Simulation summary

Li4AgCl5 (space group R3m)
functional: PBE0-1/3
calculated minimum direct energy gap: 5.689 eV

rhombohedral MgZn4Se2Te3 (space group R3m, No. 160), in the MgCd4Se2Te3 lattice
functional: HISS
calculated minimum direct energy gap: 1.338 eV

YC3O6H3 (space group R3m)
functional: HSE06
calculated minimum direct energy gap: 5.870 eV

orthorhombic Mg2Cd2HgTe5 (space group Imm2, No. 44)
functional: HSE06
calculated minimum direct energy gap: 1.809 eV

monoclinic GaAl3N2P2 (space group Pm, No. 6)
functional: LDA (VWN)
calculated minimum direct energy gap: 0.732 eV

SnGeSiO6 (space group P312)
functional: LDA
calculated minimum direct energy gap: 2.428 eV

HfZrRh2P2 (space group R3m)
functional: GW (G0W0@r2SCAN)
calculated minimum direct energy gap: 1.705 eV

cubic NaYRuH6 (space group F-43m, No. 216), (111) in-plane biaxial strain of -0.8%
functional: PBEsol
calculated minimum direct energy gap: 2.516 eV

B2NP (space group P3m1), +3% biaxial strain in the (10-10) plane
functional: HSEsol
calculated minimum direct energy gap: 1.332 eV
strain energy: 28.65 meV per atom
average in-plane normal stress (+ tensile, − compressive): 17.05 GPa

trigonal AgSnGaF6 (space group P312, No. 149), under 5 GPa
functional: HSE06
calculated minimum direct energy gap: 4.383 eV

orthorhombic Hf2SnGeO8 (space group Cmmm, No. 65)
functional: evGW0@r2SCAN
calculated minimum direct energy gap: 4.108 eV

monoclinic LaLuY2O6 (space group Pm, No. 6), [100] axis strained uniaxially by -0.5%
functional: r²SCAN
calculated minimum direct energy gap: 4.512 eV